First-principles data

distorted, bare (100) slab of cubic TaN, W atom (bonded to 4 N, and to N of the surface) of intact adsorbed W(NtBu)2(NMe2)2, coverage 0.65 × 10¹⁴ cm⁻² / RPBE ΔSCF on r2SCAN+rVV10 geometries (remark: its lab check passed, but had no case like this; the thin slab distorts; the surface is metastable, as it has a lower form; the slab is probably too thin, so it may be 0.4 eV off; its calibration, in a metal, may not carry over; at best metastable, as a reacted form is lower; a bond of the surface opens; less sure for a transition metal in a compound) / W 4f7/2 binding energy (referenced to the Fermi level, calibrated to one measured line) 32.70 eV